At the r2SCAN+D4 level, AuOBr (space group Cmme) shows a net magnetic moment μ of 0.00 μB per atom.
At the DFT-HSE06 level, MgZrF6 (space group Fm-3m) shows a net magnetic moment μ of 0.00 μB per atom.